- V2I3Br in C2/m: r2SCAN+U+rVV10 dNN(V–Br) 2.67 Å, dNN(V–I) 2.83 Å
- γ-K2CO3: DFT (r2SCAN) 11 component of the elastic stiffness tensor in Voigt notation 77.6 GPa, 12 component of the elastic stiffness tensor in Voigt notation 26.1 GPa, 13 component of the elastic stiffness tensor in Voigt notation 22.9 GPa, 22 component of the elastic stiffness tensor in Voigt notation 56.3 GPa, 23 component of the elastic stiffness tensor in Voigt notation 27.1 GPa, 33 component of the elastic stiffness tensor in Voigt notation 28.7 GPa